Simulation summary

Task: estimate the r2SCAN result for Ca5PtGe2 [I4/mcm].
Answer: per-atom electron population of the occupied Pt(5d) states 9.6, mean energy of the filled platinum 5d states measured from the Fermi level -2.65 eV, per-atom electron population of the occupied Ge(4s) states 1.7, mean energy of the filled germanium 4s states measured from the Fermi level -8.03 eV, per-atom electron population of the occupied Ge(4p) states 4.0 and mean energy of the filled germanium 4p states measured from the Fermi level -1.77 eV

Task: estimate the r2SCAN result for CeCoGeH [P4/nmm].
Answer: per-atom electron population of the occupied Ce(5d) states 2.2, mean energy of the filled cerium 5d states measured from the Fermi level -2.95 eV, per-atom electron population of the occupied Ce(4f) states 1.1, mean energy of the filled cerium 4f states measured from the Fermi level -0.43 eV, per-atom electron population of the occupied Co(3d) states 7.8 and mean energy of the filled cobalt 3d states measured from the Fermi level -2.13 eV

Task: estimate the r2SCAN result for Sr2CuSi2O7 [P-421m].
Answer: per-atom electron population of the occupied Cu(3d) states 9.2, normalized first moment of the occupied Cu 3d projected density of states about the VBM -1.67 eV, per-atom electron population of the occupied Si(3p) states 0.9, normalized first moment of the occupied Si 3p projected density of states about the VBM -4.74 eV, per-atom electron population of the occupied O(2p) states 5.2 and normalized first moment of the occupied O 2p projected density of states about the VBM -3.26 eV

Task: estimate the r2SCAN result for NaEuGeO4 [Pnma].
Answer: per-atom electron population of the occupied Ge(4p) states 1.0, normalized first moment of the occupied Ge 4p projected density of states about the VBM -3.91 eV, per-atom electron population of the occupied O(2p) states 5.0 and normalized first moment of the occupied O 2p projected density of states about the VBM -2.25 eV

Q: What does r2SCAN give for ScAgSn [F-43m]?
A: The per-atom electron population of the occupied Sn(5p) states is 3.4 and the mean energy of the filled tin 5p states measured from the Fermi level is -2.54 eV.

Task: estimate the r²SCAN+rVV10 result for KTbS2 [R-3m].
Answer: per-atom electron population of the occupied K(3p) states 6.0, normalized first moment of the occupied K 3p projected density of states about the VBM -12.71 eV, per-atom electron population of the occupied Tb(5d) states 1.8, per-atom electron population of the occupied S(3p) states 4.9 and normalized first moment of the occupied S 3p projected density of states about the VBM -1.44 eV

Task: estimate the r2SCAN result for Sc8Ge3SeS4 [R-3m].
Answer: per-atom electron population of the occupied Se(4p) states 4.7, mean energy of the filled selenium 4p states measured from the Fermi level -4.85 eV, per-atom electron population of the occupied S(3p) states 4.8 and mean energy of the filled sulfur 3p states measured from the Fermi level -5.11 eV

Task: estimate the r²SCAN+rVV10 result for C17H14O8 [P-1].
Answer: per-atom electron population of the occupied C(2p) states 2.5, normalized first moment of the occupied C 2p projected density of states about the VBM -5.55 eV, per-atom electron population of the occupied H(1s) states 0.7, normalized first moment of the occupied H 1s projected density of states about the VBM -5.68 eV, per-atom electron population of the occupied O(2p) states 4.4 and normalized first moment of the occupied O 2p projected density of states about the VBM -4.60 eV

Q: What does r²SCAN+rVV10 give for Cs2PdAuBr6 [I4/mmm]?
A: The per-atom electron population of the occupied Br(4p) states is 5.4 and the mean energy of the filled bromine 4p states measured from the Fermi level is -2.55 eV.

Task: estimate the r2SCAN result for Ba2Y2Ge4O13 [C2/c].
Answer: per-atom electron population of the occupied Ge(4p) states 1.0, normalized first moment of the occupied Ge 4p projected density of states about the VBM -3.64 eV, per-atom electron population of the occupied O(2p) states 5.1 and normalized first moment of the occupied O 2p projected density of states about the VBM -1.91 eV

Q: What does r2SCAN give for SrLaGa4 [Immm]?
A: The per-atom electron population of the occupied La(5d) states is 1.9, the mean energy of the filled lanthanum 5d states measured from the Fermi level is -1.86 eV, the per-atom electron population of the occupied La(4f) states is 0.1, the mean energy of the filled lanthanum 4f states measured from the Fermi level is -1.34 eV, the per-atom electron population of the occupied Ga(4s) states is 1.0 and the mean energy of the filled gallium 4s states measured from the Fermi level is -6.58 eV.

Q: What does r2SCAN give for ScPd2AgGa2 [P-3m1]?
A: The per-atom electron population of the occupied Sc(3d) states is 1.8, the mean energy of the filled scandium 3d states measured from the Fermi level is -2.36 eV, the per-atom electron population of the occupied Pd(4d) states is 9.3, the mean energy of the filled palladium 4d states measured from the Fermi level is -3.52 eV, the per-atom electron population of the occupied Ag(4d) states is 9.7 and the mean energy of the filled silver 4d states measured from the Fermi level is -5.33 eV.